First-principles data

CaPbZr2O6 (No. 38) by HSE06@PBE → calculated Eg^dir 4.911 eV
AlB2N2P (P3m1) by GW (G0W0 from PBE) → calculated Eg^dir 2.442 eV
BiNbC2 (No. 186) by LDA → calculated Eg^dir 1.052 eV
SrAl2ZrO6 (No. 123) by HSE06+D3(BJ)-ATM → calculated Eg^dir 3.772 eV
SiGe (No. 44) by PBEsol → calculated Eg^dir 0.319 eV
NaCuSe (P4/nmm) by PBEsol (remark: doubtful: the gap is so narrow that the bands may be crossed or inverted) → calculated Eg^dir 0.023 eV
Ga2BP3 (Imm2) by PBE0@PBE → calculated Eg^dir 2.639 eV
Cd4HgSSe4 (No. 160), at 4 GPa by PBE → calculated Eg^dir 0.370 eV
CuI (No. 129), +2% uniaxial strain along [110] by GW (G0W0 from PBE) → calculated Eg^dir 2.275 eV; vs experiment: unstrained CuI (sphalerite, F-43m): band gap = 2.95 eV (298 K, direct)
MnReS4 (No. 2) by PBE+D3(BJ) → calculated Eg^dir 0.705 eV
InGaO3 (No. 12) by HSE06@PBE → calculated Eg^dir 3.102 eV; vs experiment: band gap = 3.3 eV (β-Ga2O3 type, approximate)
Sc4AlGaN6 (No. 12), +0.8% biaxial strain in the (001) plane by PBEsol0 → calculated Eg^dir 3.352 eV